Calculated properties

Hg2BeTe3 [P-3m1] by PET-OMat-S (machine-learned potential) → lowest ω_opt(Γ) (< 0 if imaginary) -82.12 cm-1
Co5Mo3 [P4/mmm] by SevenNet-l3i5 (machine-learned potential) (remark: not the ground state; doubtful: it relaxed to a cell whose proportions differ from the given one's by over 8%) → lowest ω_opt(Γ) (< 0 if imaginary) 63.53 cm-1
Al3N2P [Cmc21] by PET-OMAD-S (machine-learned potential) → lowest ω_opt(Γ) (< 0 if imaginary) 169.4 cm-1
Nb4CoPt3Al4 [Pm] by MACE-MPA-0 (machine-learned potential) → lowest ω_opt(Γ) (< 0 if imaginary) 70.55 cm-1
Ba2Mo2PO5 [P4/mmm] by HSE06 → lowest ω_opt(Γ) (< 0 if imaginary) -36.27 cm-1
Sc6ZrTa [Pmm2] by MACE-MPA-0 (machine-learned potential) → lowest ω_opt(Γ) (< 0 if imaginary) 79.68 cm-1
CsSrBi [P4/nmm] by PBEsol → lowest ω_opt(Γ) (< 0 if imaginary) 32.65 cm-1, photon energy at which the absorption coefficient reaches 10 μm⁻¹ 1.721 eV, spectral reflectance at 589 nm 36.95 %, optical constant n at 589 nm 3.796, extinction coefficient κ (λ = 589 nm) 1.039, optical constant n at 193 nm 0.960
HfZr2N [Immm] by PET-OMat-S (machine-learned potential) → lowest ω_opt(Γ) (< 0 if imaginary) 124.8 cm-1
TiZnCd2 [P4/mmm] by SevenNet-l3i5 (machine-learned potential) → lowest ω_opt(Γ) (< 0 if imaginary) 83.20 cm-1
SrAg4Sb4 [I4/m] by PBEsol → lowest ω_opt(Γ) (< 0 if imaginary) 18.05 cm-1
TiW6Al [P4/mmm] by MACE-MPA-0 (machine-learned potential) → lowest ω_opt(Γ) (< 0 if imaginary) 102.3 cm-1
PtNi15 [P-6m2] by SevenNet-l3i5 (machine-learned potential) → lowest ω_opt(Γ) (< 0 if imaginary) 78.51 cm-1
Y2Pt5P2 [P4/mmm] by PBEsol → lowest ω_opt(Γ) (< 0 if imaginary) 60.48 cm-1
Pt2NiAl3 [P-4m2] by PET-OMat-S (machine-learned potential) → lowest ω_opt(Γ) (< 0 if imaginary) 87.19 cm-1
CrW3C2N2 [P3m1] by MACE-MPA-0 (machine-learned potential) → lowest ω_opt(Γ) (< 0 if imaginary) 59.61 cm-1
Ta4InC2As [P-6m2] by HSE06 → lowest ω_opt(Γ) (< 0 if imaginary) 72.67 cm-1